Calculated properties

| compound | space group | system | theory | result |
|---|---|---|---|---|
| Sb$_3$Te$_4$Y$_8$ | C2/m | phosphorus atom occupying a tellurium lattice site (PTe) (site 3 of 3), site fraction 1/8 | r2SCAN | lattice parameter a 12.18 angstrom; lattice parameter b 12.18 angstrom; unit cell dimension c 8.603 angstrom; mean dopant–neighbour distance over the 6 closest atoms 2.810 angstrom; relative change in volume per atom -1.274 % |
| YFe4As2 | P42/mnm | Ge substituting for As, 1 in 8 | r2SCAN | lattice parameter a 7.579 angstrom; unit cell dimension c 3.721 angstrom; mean dopant–neighbour distance over the 6 closest atoms 2.463 angstrom; relative change in volume per atom 0.421 % |
| Ge$_2$S$_5$Se$_5$Sn$_3$ | P1 | tellurium atom occupying a sulfur lattice site (TeS) (site 2 of 5), site fraction 1/10 | r2SCAN+D3(BJ) | lattice parameter a 3.682 angstrom; lattice parameter b 8.823 angstrom; unit cell dimension c 11.48 angstrom; mean dopant–neighbour distance over the 3 closest atoms 2.817 angstrom; relative change in volume per atom 2.481 % |
| Fe$_4$Hf$_5$Nb | P4/mmm | - | PBEsol | lattice parameter a 3.110 angstrom; unit cell dimension c 16.31 angstrom; ρ 12.72 g/cm³; mean distance to the closest neighbouring atom 2.713 angstrom; shortest nearest-neighbor distance 2.684 angstrom |